We ran DFT (r2SCAN) on Cs₂PbF₆ (space group No. 225) (lattice fixed to that of Cs₂SnF₆) and found that its εs is 6.0.

We ran DFT (PBEsol) on MgSc4Co5 (space group P4/mmm) and found that its calculated energy band gap is 0.00 eV.

We ran mBEEF on Ca₂TiO₄ (space group No. 91) and found that its calculated energy band gap is 3.82 eV.

When Cd₄ZnS₅ (space group No. 119) is calculated with Stillinger-Weber (force field), the bulk elastic modulus is 66 GPa.

When Fe7Ge (space group I4/mmm) is calculated with DFT (r2SCAN), the formation energy per atom is 0.01 eV/atom.

When Ru₂Ta₂C₃ (space group No. 12) is calculated with HSE03, the cell volume per atom is 11.6 A^3/atom.

We ran SevenNet-l3i5 (machine-learned potential) on Cd₂Ge₂PAs₃ (space group No. 5) and found that its cell volume per atom is 25.5 A^3/atom.

When HgMg₄Se₂Te₃ (space group No. 160) (ε_[112̄0] = +1.6%, uniaxial) is calculated with PBE0, the calculated energy band gap is 2.16 eV.

We ran vdW-DF3-opt2 on CSe₂ (space group No. 60) (remark: doubtful) and found that its conduction-band effective mass is 1.45 m_e.

We ran DFT (r2SCAN) on Y₂C₃N₆ (space group No. 12) (ε_[010] = -1%, uniaxial) and found that its conduction-band effective mass is 0.80 m_e.

We ran DFT (PBEsol) on BaZrN2 (space group R-3m) and found that its minimum optical phonon frequency ω_min at the Γ point (imaginary modes negative) is 36.77 cm⁻¹.

When Mn3AlTe6 (space group Pm) (at 3 GPa) is calculated with DFT-LDA, the magnetic moment is 0.87 μB/atom.

We ran hybrid DFT (HSE06) on RhPt₅Al₄ (space group No. 123) and found that its formation energy per atom is -0.91 eV/atom.

We ran GAM on AgNiI₄ (space group No. 5) (+1.5% [010]/[100] shear strain) and found that its largest single-site spin moment (m_max) is 1.157 Bohr magnetons.

When Cs₂CuSnTeSe₃ (space group No. 8) is calculated with DFT (r2SCAN), the formation energy per atom is -0.74 eV/atom.

We ran PET-OMat-S (machine-learned potential) on PdNi₃Au₃In₃ (space group No. 156) ((0001) biaxial strain, ε = -1.6%) and found that its E_strained − E_unstrained is 5.568 meV atom⁻¹ and its average in-plane normal stress (+ tensile, − compressive) is -3.165 GPa.